Calculations on As on O's site in MgO (Fm-3m) (charge -1) with r2SCAN yield a distance from As to Mg (the 6 nearest Mg) of 2.29 Å and a stretching force constant between As and Mg (the 6 nearest Mg) of 10.9 eV/Å².